When the (010) facet of ordered Mg0.25Zn0.75S0.25Se0.75 in No. 8 (10.0 Å film) is calculated with DFT (LDA), the CBM depth below vacuum is 4.11 eV.
When a 2D sheet of SnZrS4 in No. 26 (2 layers) is calculated with rVV10, the CBM depth below vacuum is 6.46 eV.
We ran r2SCAN+D4 on the (100) facet of Al2InNP2 in No. 44 (9.4 Å film) and found that its CBM depth below vacuum is 3.93 eV.
We ran DFT-HSE06 on the (110) facet of PdAg2O2 in No. 12 (11.3 Å film) and found that its CBM depth below vacuum is 4.88 eV.
When the (11-20) facet of ZnBeMgTe3 in No. 156 (6.4 Å film) is calculated with DFT-HSE06, the CBM depth below vacuum is 3.48 eV.
We ran r2SCAN+D3(BJ) on the (100) facet of Ag2MgSiS4 in No. 121 (5.5 Å film) and found that its CBM depth below vacuum is 3.20 eV.
When the (100) facet of MgRa2F6 in No. 139 (8.2 Å film) is calculated with SOGGA, the CBM depth below vacuum is 1.48 eV.
When the (100) facet of BiVO3 in No. 62 (8.4 Å film) is calculated with DFT-HSE06 (remark: doubtful: this k-mesh is coarse for a metal), the CBM depth below vacuum is 3.15 eV.
When the (100) facet of In2BaTe4 in No. 97 (8.5 Å film) is calculated with DFT-HSE06, the CBM depth below vacuum is 3.74 eV.
When the (11-20) facet of ZnVSrF6 in No. 149 (5.4 Å film) is calculated with HISS, the CBM depth below vacuum is 1.98 eV.
When the (010) facet of AlCdAgTe3 in No. 8 (11.1 Å film) is calculated with HISS+SOC, the CBM depth below vacuum is 3.45 eV.
We ran HISS on the (001) facet of IrScO4 in No. 14 (3.5 Å film) and found that its CBM depth below vacuum is 5.19 eV.
We ran r2SCAN+rVV10 on the (001) facet of ordered CdS0.5Se0.5 in No. 59 (7.8 Å film) and found that its CBM depth below vacuum is 4.90 eV.
We ran DFT-HSE06 on the (010) facet of Sc2Ge2Te5 in No. 8 (8.8 Å film) and found that its CBM depth below vacuum is 3.67 eV.
When a 2D sheet of Bi2SbGaTe6 in No. 6 (1 layer) is calculated with HSEsol (remark: doubtful: this k-mesh is coarse for a metal), the CBM depth below vacuum is 4.84 eV.
We ran DFT-r2SCAN on a 2D sheet of YHBrI (remark: doubtful) and found that its CBM depth below vacuum is 2.55 eV.
When the (100) surface of Mg2AgAlSe4 in I-42m (8.9 Å film) is calculated with HSEsol, the CBM depth below vacuum is 4.50 eV.
When the (11-20) facet of HfBaAs2 in No. 166 (8.0 Å film) is calculated with mBEEF, the CBM depth below vacuum is 3.00 eV.
We ran DFT-r2SCAN on the (10-10) facet of MnFrBr3 in No. 194 (6.6 Å film) (remark: not the ground state) and found that its CBM depth below vacuum is 2.56 eV.
When the (010) surface of Ba2GeO2Te2 in P21/m (15.9 Å film) is calculated with DFT-r2SCAN, the CBM depth below vacuum is 3.43 eV.
When the (110) surface of GaAlSb2 in I-42d (17.4 Å film) is calculated with r2SCAN+D4, the CBM depth below vacuum is 4.01 eV.
We ran DFT-HSE06 on the (100) surface of BaTiO3 in C2/m (12.9 Å film) and found that its CBM depth below vacuum is 0.97 eV. Experiment gives BaTiO3 (phase not stated) an electron affinity of 3.82 eV (conduction band minimum relative to vacuum).
We ran DFT-r2SCAN on the (11-20) facet of Pt2HfO6 in No. 162 (10.4 Å film) and found that its CBM depth below vacuum is 6.02 eV.
When the (010) facet of lapieite (NiCuSbS3) (11.1 Å film) is calculated with DFT-r2SCAN, the CBM depth below vacuum is 5.03 eV.
When the (11-20) facet of ordered Ga0.25Al0.75P0.75As0.25 in No. 156 (9.7 Å film) is calculated with DFT (LDA), the CBM depth below vacuum is 4.15 eV.
When the (11-20) facet of GaIrSrO6 in No. 149 (5.1 Å film) is calculated with DFT (LDA), the CBM depth below vacuum is 5.41 eV.
When a (110)-cut slab of SnLi2K2Te4 (about 9 Å thick (on the ordered crystal's own axes)) is calculated with DFT-PBEsol, the CBM depth below vacuum is 4.13 eV.
We ran BEEF-vdW on the (110) facet of β-nickel(II) pyrophosphate (14.9 Å film) (remark: not the ground state) and found that its CBM depth below vacuum is 6.22 eV.
We ran DFT-HSE06 on the (100) surface of AgIn2SbTe2 in Cmc21 (13.7 Å film) and found that its CBM depth below vacuum is 3.92 eV.
We ran DFT-PBEsol on the (110) facet of CrYLaN4 in No. 11 (7.6 Å film) and found that its CBM depth below vacuum is 2.46 eV.
We ran SOGGA on the (100) facet of ordered Mg0.4Hg0.2Zn0.4Te in No. 44 (8.9 Å film) and found that its CBM depth below vacuum is 3.64 eV.
When the (11-20) facet of MoZnF6 in No. 148 (13.0 Å film) is calculated with DFT-HSE06, the CBM depth below vacuum is 5.91 eV.